1. CoIrRu$_{2}$ (I4/mmm): DFT-LDA density of states within about 0.2 eV of the Fermi level 1.253 states/eV per atom, mean Fermi velocity 4.156 10⁵ m/s
2. NiCoFe$_{2}$ (P4/mmm), (110) facet, 8.1 Å slab: PW91 density of states within about 0.2 eV of the Fermi level 0.785 states/eV per atom, spin polarisation near the Fermi level -61.83 %, largest spin moment on one atom 2.898 μB
3. CdAg$_{2}$Li (Fm$\bar{3}$m), (110) facet, 9.1 Å slab: PBEsol+D3(BJ) (remark: doubtful) density of states within about 0.2 eV of the Fermi level 0.417 states/eV per atom
4. omega-phase hafnium, (0001) facet, 10.1 Å slab: GGA-PBE density of states within about 0.2 eV of the Fermi level 0.781 states/eV per atom